[MACE-MPA-0 (machine-learned potential)] rhombohedral Cd3Hg4S3Se4 (space group R3m, rhombohedral): V/N = 23.1 Å³ per atom
[r2SCAN+D3(BJ)] monoclinic C2Cl3N (space group P2_1/c, monoclinic), P = 1.5 GPa: V/N = 18.6 Å³ per atom
[rVV10] monoclinic C6H14Se5 (space group C2, monoclinic), P = 3 GPa: computed Eg^dir = 2.545 eV
[DFT-LDA] tetragonal Mo4CrMn3 (space group P4/mmm, tetragonal), +3% isotropic strain within the (001) plane: magnetic moment per atom = 0.45 Bohr magnetons per atom